Computed values

unsupported 5-cation-layer HfO2 (211) slab cleaved from the antipolar Pbca phase, indexed with a = 10.0 Å, b = 5.2 Å, c = 5.0 Å, clean slab biaxially strained by +3%
functional: r²SCAN+rVV10
remark: not checked against measurements
spacing between cation layers 1 and 2 (counted from the face with the higher vacuum level): 2.864 Å
spacing between cation layers 2 and 3 (counted from the face with the higher vacuum level): 2.833 Å
spacing between cation layers 3 and 4 (counted from the face with the higher vacuum level): 2.850 Å
spacing between cation layers 4 and 5 (counted from the face with the higher vacuum level): 2.861 Å